Computed values

Al7BN8 (space group Cm), Pb on Al's site, an ordered alloy, on the 4b site with 4 N neighbours at a mean 1.90 Å by HSE -> nearest-neighbor Pb-N distance (charge state -3) 2.20 angstrom, distance of the Pb atom from the lattice site, charge -3 0.20 angstrom